Computed values

PBEsol run on α-cristobalite SiO2(101) surface with 4.9 single silanol groups per nm², band of the O-H stretch of weakly hydrogen-bonded OH bonded to Si (the higher in wavenumber of 2 such; 2 modes per cell) at the reacting site before the step O-HfCl3* + N2H4 → O-HfCl2(NHNH2)* + HCl (earlier: HfCl4 binds at O-H and loses Cl as HCl), supercell cross-section 1.6 nm² (remark: not checked against measurements) finished: IR intensity per cell with the field normal to the surface = 140 km/mol
rev-vdW-DF2 run on H-terminated Si(100)-(2×1) (one H per dimer atom), band of the antisymmetric C-H stretch of CH3 bonded to C (2 modes per cell) at the reacting site after the step Si-H* + Si(nPr)Cl3 → Si-Si(nPr)Cl2* + HCl, supercell cross-section 1.2 nm² (remark: not checked against measurements; the product may have lower forms) finished: IR intensity per cell with the field normal to the surface = 14 km/mol
r²SCAN+rVV10 run on β-Si3N4(0001) covered with NH2 (6.0 nm⁻²) and NH (6.0 nm⁻²), band of the bend of NH bonded to two Si (the lower in wavenumber of 2 such; one mode per cell) at the reacting site after the step N-H* + SiMe2(NMe2)2 → N-SiMe(NMe2)2* + CH4, supercell cross-section 1.5 nm² (remark: not checked against measurements; the product may have lower forms) finished: IR intensity per cell with the field normal to the surface = 0.4 km/mol